First-principles data

initially clean Mo(100) after adsorption of 1.3 F atoms per nm², reaction HF(g) → F(surface) + 1/2 H2(g), 0.79 nm² cell by RPBE//r2SCAN+rVV10 (remark: r2SCAN+rVV10 missed its lab check; a rebuilt layer, which a real surface needn't reach; r2SCAN+rVV10's magnetism here may be an artefact) → avg. reaction energy, zero to current coverage -1.38 eV
initially clean Si(100)-p(2×2) with buckled dimers after adsorption of 3.4 Cl atoms per nm², reaction HCl(g) → Cl(surface) + 1/2 H2(g), 1.18 nm² cell by HSE06//r2SCAN+rVV10 (remark: r2SCAN+rVV10 missed its lab check on metals) → avg. reaction energy, zero to current coverage -1.68 eV